Calculated properties

crystal & symmetry & functional & volume per atom [Å³ per atom] \\
\hline
HfLaF$_{7}$ & P2$_{1}$/c & DFT (r2SCAN) & 16.9 \\
Ga$_{6}$Ni$_{17}$O$_{26}$ & P1 & r2SCAN+U & 9.6 \\
Ru$_{3}$Ba$_{16}$O$_{20}$ & Immm & DFT (r2SCAN) & 19.2 \\
Mo$_{3}$Sb & Pm$\bar{3}$n & DFT (r2SCAN) & 16.5 \\